DFT results

Calculations on the Au impurity on the (111) surface of Ni (Fm-3m, No. 225) (unreconstructed vicinal (557), A-type steps, 12.0 Å terraces, Au substituting for a surface-layer Ni atom at the step foot, one per 7.3 Å of step length) with DFT-PBEsol yield a z − z(unrelaxed step edge) of -1.63 Å, an in-plane offset Δx from the unrelaxed step edge in the step-down direction of 1.52 Å and a shortest Au-Ni interatomic distance of 2.46 Å.
With DFT-PBEsol, we obtain for the Mo impurity on the (0001) surface of Ru (P63/mmc, No. 194) (unreconstructed vicinal (01-19) surface with alternating A and B steps, mean terrace width 10.5 Å, Mo adatom attached to the close-packed B step (triangular microfacet), one Mo per 8.1 Å of step length) a z − z(unrelaxed step edge) of -0.29 Å, an in-plane offset Δx from the unrelaxed step edge in the step-down direction of 2.28 Å and a shortest Mo-Ru interatomic distance of 2.43 Å.